## Mn2O5P in P-1, No. 2
r2SCAN+U results
maximum integrated spin magnetization within an atomic sphere: 4.19 μB

## Al4IrGe in I4_1/amd, No. 141
DFT (r2SCAN) results
density of states at the Fermi energy: 0.29 per eV per atom

## AlNa3F7 in P-1, No. 2
hybrid DFT (HSE06) results
theoretical band gap: 3.38 eV

## CdNa2Br2Cl2 in Cmmm, No. 65
r2SCAN+rVV10 results
effective hole mass parallel to a: 0.56 mₑ
hole effective mass along [001]: 1.3 mₑ

## Zn3CdSe4 in P-43m, No. 215
DFT (r2SCAN) results
Pugh's ductility index (B/G): 2.47
vl: 4.19 km/s
transverse elastic wave velocity vt: 2.15 km/s
average sound velocity: 2.41 km/s
Debye temperature (ΘD): 248 K
κL,min: 0.57 W/m·K

## ZnCu2Ni in I-4m2, No. 119
DFT (r2SCAN) results
unscreened Drude ħω_p: 6.83 eV
unscreened plasma energy (minimum over polarisation directions): 6.11 eV
ħω of the lowest plasmon: 10.67 eV
LSPR quality factor −ε′/ε″ (λ = 633 nm): 0.37
solar absorptance at zero transmittance: 31 %
daylight transmission at 10 nm thickness: 23 %

## Sn4Au2Sr3 in C2/m, No. 12
DFT (r2SCAN) results
incompressibility: 49 GPa

## Y2LaSe3 in Immm, No. 71
r2SCAN+rVV10 results
R at λ = 450 nm: 16 %
R at λ = 550 nm: 44 %
R at λ = 633 nm: 59 %
R at λ = 650 nm: 61 %